We ran r²SCAN + Landauer transport on Mg at the symmetric (10-13)[1-210] tilt GB in Ru (hcp) (substitutional at Ru site, 4.5 solute atoms/nm²) (remark: this method missed its lab check on pure metals' clean boundaries; may not be converged) and found that its specific resistance added to the clean boundary's is 0.346 fΩ m², its specific resistance is 0.664 fΩ m², its mean electron reflection probability is 53.8 % and its Landauer conductance per area is 0.8105 ×10¹⁵ S/m².
When the displacement of 3 H2O from aqueous [Fe(C6H4O2)(H2O)4] by C6H4O2²⁻ to form [Fe(C6H4O2)2(H2O)]²⁻ (ligand, in any protonation state: catecholate) is calculated with ωB97M-V/SMD//B3LYP-D4 with 12 explicit outer waters (remark: this method missed its lab check; the method's mean absolute error on like measurements is 2.5 log units), the log10 of the binding constant at 25 °C is 4.9 and the standard Gibbs energy of reaction at 25 °C is -27.8 kJ/mol.
We ran RPBE on B diffusion along the Σ9 (221)[1-10] STGB in fcc Ir (remark: the same calculation in r2SCAN missed its lab check) and found that its energy of the substitutional B above the most stable state of B there is 1.29 eV and its energy of the interstitial B above the most stable state of B there is 0.00 eV.
When atomic F on the Si/Ti-terminated Ti5Si3(0001) surface (the most weakly bound atom of an adsorbed layer of 10.4 F atoms/nm² (5 per cell), with the others left on the surface, most stable site) is calculated with rev-vdW-DF2 (remark: metastable, as a structure with one of the layer's atoms under the surface lies lower), the vibrational frequency of F in the fixed host (lowest of three modes) is 155 cm⁻¹, the vibrational frequency of F in the fixed host (middle of three modes) is 240 cm⁻¹ and the vibrational frequency of F in the fixed host (highest of three modes) is 526 cm⁻¹.
We ran DFT (r2SCAN) on heavily sulfur-doped 3C-SiC (F-43m, doping concentration 1.5×10²¹ cm⁻³, 3.12% C-site substitution) (without spin-orbit coupling, periodic arrangement of neutral dopant atoms, undoped bulk r2SCAN cell dimensions) (remark: not checked against measurements) and found that its Fermi level above the conduction band edge (undoped host with as many electrons in jellium) is 0.963 eV.
When an adsorbed manganese cluster of 4 atoms on clean ZrN(100) (most stable configuration found, no reaction with the surface) is calculated with RPBE (remark: the same calculation in r2SCAN+rVV10 missed its lab check; the program warned about an electronic state), the energy to detach one atom as an isolated adatom is 1.07 eV.
When the reaction Ni(dmap)2* → Ni(CH3N(CH3)CH2C(CH3)O)(dmap)* + H* on Ni/Si-terminated NiSi(111) precovered with 2.6 H per nm² (1.54 nm² cell, dmap: 1-dimethylamino-2-propoxide) is calculated with rev-vdW-DF2 (remark: this method missed its lab check on clean surfaces' barriers; the layer rearranges into a higher form than its reference, and a lower one may exist; the clean surface was searched harder than the layer), the energy of the transition state less that on the clean surface, both relative to the gas is 0.61 eV.
When the transition state in the aqueous cleavage of the Ge-O bond of Ge(GeH3)2(OH)-OGeH3 (a cluster model of germanium's native oxide) by water (3 further explicit waters, in pure water, direct path with no adduct; at this point: Ge-O forms, Ge-O breaks and 2 H transfers) is calculated with B3LYP-D4/C-PCM, the Ge-O distance (bond to the leaving group) is 2.266 Å, the magnitude of the imaginary frequency is 959 cm-1, the Ge-O distance (forming bond) is 2.104 Å and the angle between the forming bond and the bond to the leaving group is 171 degrees.
When γ-InSe (R3m) with Cd on 6.25% of the In sites (1.1×10²¹ cm⁻³) (bulk layered crystal, periodic array of neutral dopants, site beside 3 Se and 1 In (in its layer's lower half, along z), at the undoped r2SCAN+rVV10 lattice, site symmetry 3m, no spin-orbit coupling) is calculated with r²SCAN on r²SCAN+rVV10 geometries (remark: not checked against measurements; another form is close in energy, and other methods may prefer it), the spectral weight kept by the unfolded band (at the Fermi surface) is 68 %, the share of the band on Cd (at the Fermi surface) is 7.3 % and the share of the band on the replaced atom before doping (at the Fermi surface) is 1.9 %.
When O at a substitutional site paired with O at a substitutional site in diamond (C) (charge +1, spin 1/2, about Cs symmetry, nucleus: O with 3 C at 1.50 to 1.53 Å, part of the defect, 2.99 Å from the atom with the most spin) is calculated with PBEsol on HSE06 geometries, the isotropic ¹⁷O hyperfine coupling a is -48.8 MHz, the axial ¹⁷O hyperfine coupling b (A∥ = a + 2b) is -0.46 MHz, the quadrupole coupling eQVzz/h of ¹⁷O is 15.0 MHz and the net spin on the atom (in its Voronoi cell) is 0.007 electrons.
When an interstitial Cl atom in wurtzite GaN in P6_3mc, no. 186 (charge state +1) is calculated with DFT (PBEsol), the distance from Cl to Ga (the 2nd nearest Ga) is 2.33 Å and the stretching force constant between Cl and Ga (the 2nd nearest Ga) is 6.5 eV/Å².
We ran LAK + Landauer transport on Sc impurity at the bcc Mo Σ5 (310)[001] symmetric tilt GB (substitutional at Mo site, 1.27 solute atoms/nm²) (remark: the same calculation in r2SCAN missed its lab check on pure metals' clean boundaries; may not be converged) and found that its specific resistance added to the clean boundary's is 0.139 fΩ m², its specific resistance is 0.842 fΩ m², its mean electron reflection probability is 49.9 % and its Landauer conductance per area is 0.5926 ×10¹⁵ S/m².
When an O atom (bonded to 1 In and 2 Ga; to 1 In and 3 Ga without the defect; 2.06 Å from the defect) at an O vacancy holding one H (charge -1; as H on metal; the missing O was bonded to 2 Ga and 1 Zn; nearest metals Ga at 1.4 Å, Zn at 1.9 Å, Ga at 2.3 Å, Ga at 3.0 Å and Zn at 3.4 Å) in amorphous form of InGaZnO4 is calculated with LAK on r²SCAN geometries (remark: such values missed their lab check; a learned potential made the glass; it may ionize in a larger cell; metals trap two of the electrons, and in HSE06 such forms are almost never as stable as charge +1), the quadrupole coupling C_Q of ¹⁷O is 1.97 MHz.
When bulk GaSb (F-43m) in which 3.12% of the gallium sites are occupied by carbon (impurity density 5.5×10²⁰ cm⁻³) (periodic doping, neutral charge state, lattice vectors held at pristine r2SCAN+rVV10 values, SOC off) is calculated with LAK on r²SCAN geometries (remark: not checked against measurements), the calculated mean energy of the majority-spin impurity band in the gap (above the valence band edge) is 0.49 eV, the calculated bottom of the majority-spin impurity band in the gap (above the valence band edge) is 0.00 eV, the calculated top of the majority-spin impurity band in the gap (above the valence band edge) is 0.65 eV, the filling of the majority-spin impurity band in the gap is 59 %, the share on C of the majority-spin impurity band in the gap is 13 % and the share on C's neighbors of the majority-spin impurity band in the gap is 38 %.
We ran HISS on an N dangling bond (backed by three Si) with added F near the interface of Si3N4 on Si(111) (within non-crystalline Si3N4, 5.1 Å from interface no. 1) (remark: one site in one model; the site was built around H, so may be tight; a lower structure may be missing; not checked against measurements) and found that its binding energy (positive if bound) relative to a free F atom (Fermi level at the VBM of Si) is 0.75 eV, its binding energy (positive if bound) relative to a free F atom (Fermi level at mid-gap of Si) is 0.05 eV and its binding energy (positive if bound) relative to a free F atom (Fermi level at the CBM of Si) is -0.65 eV.
When the Si etch reaction in which HF2⁻(aq) accompanied by NH4⁺(aq) cleaves the Si-Si bond of the model cluster SiH2(OH)-SiH3 (1 M pre-complexed etchant, +3 explicit H2O, associative route) is calculated with r²SCAN-D4/SMD//B3LYP-D4 (remark: this method missed its lab check; no saddle was found, so a constrained structure stands in for it), the Gibbs energy of the first transition state relative to the separated reactants (Si-F forms and 2 H transfers, 25 °C) is 70.9 kJ/mol.